* ilmenite-type CdGeO₃, Sb_Cd center, 12.5% Sb: DFT (r2SCAN) a-axis lattice constant 5.132 Å, cell length c 15.48 Å, mean dopant–neighbour distance over the 6 closest atoms 2.400 Å, relative variation of the volume per atom 3.067 %